Calculated properties

When a Ga atom (bonded to 4 O; 3.80 Å from the defect) at an O vacancy holding one H (charge -1; as H on metal; the missing O was bonded to 1 Ga and 3 Zn; nearest metals Ga at 1.7 Å, Zn at 2.0 Å, Zn at 2.7 Å, Zn at 3.1 Å and Zn at 3.2 Å) in amorphous In-Ga-Zn oxide (In:Ga:Zn = 1:3:6) is calculated with LAK on r²SCAN geometries (remark: such values missed their lab check; a learned potential made the glass; it may ionize in a larger cell; metals trap two of the electrons, and in HSE06 such forms are almost never as stable as charge +1), the quadrupole coupling C_Q of ⁷¹Ga is 14.9 MHz. We ran HSE06 on r²SCAN geometries on a Ga atom (bonded to 4 O; 3.14 Å from the defect) at interstitial H (charge -1; as H on metal; nearest metals Ga at 1.7 Å, In at 2.0 Å, In at 2.7 Å, Ga at 3.1 Å and Ga at 3.1 Å) in amorphous InGaZnO4 (cooled at 270 K/ps) (remark: such values missed their lab check; a learned potential made the glass; usually not the lowest form at this charge) and found that its quadrupole coupling C_Q of ⁷¹Ga is 16.6 MHz.